{"formula": "zinc tantalum oxide Zn4Ta2O9", "sg": "No. 60", "xc": "r2SCAN with spin–orbit coupling", "r²SCAN energy gap with spin-orbit interaction [eV]": 3.81}
{"formula": "Lu-123 (Ba2LuCu3O7)", "xc": "r2SCAN", "mean Ba Bader volume [Å³]": 21.7, "mean Lu Bader volume [Å³]": 11.4, "mean Cu Bader volume [Å³]": 10.3, "mean O Bader volume [Å³]": 12.0}